* ZrTi₃O₈ (Cm, #8), +1.6% biaxial strain in the (100) plane: GFN1-xTB (tight binding) (remark: doubtful) electron effective mass 3.45 m_0
* Cu₂TaNbO₆ (R3, #146), at 6 GPa: PBEsol electron effective mass 0.55 m_0
* Mg₅ZnO₆ (P31m, #157), +1% biaxial strain in the (10-10) plane: PBEsol electron effective mass 0.32 m_0
* La₃ScO₆ (P3m1, #156): r²SCAN electron effective mass 1.41 m_0